Simulation summary

We ran r2SCAN-D4//ωB97X-D3(BJ) on the gas-phase dissociation HNCO → NCO + H (parent molecule: isocyanic acid) (remark: not checked against measurements) and found that its energy required to break the bond at T = 0 K is 4.61 eV. We ran ωB97M-V//ωB97X-D3(BJ) on the gas-phase bond fission of TiF(NH3) yielding Ti(NH3) + F (remark: not checked against measurements; a ground state's spin is unsure) and found that its energy required to break the bond at T = 0 K is 5.99 eV. We ran CCSD(T)//ωB97X-D3(BJ) on the gas-phase dissociation AlH(NHtBu) → Al(NHtBu) + H (remark: not checked against measurements) and found that its energy required to break the bond at T = 0 K is 1.76 eV. We ran r2SCAN-D4//ωB97X-D3(BJ) on the gas-phase bond fission of ZnFI yielding ZnI + F (remark: not checked against measurements) and found that its energy required to break the bond at T = 0 K is 5.05 eV.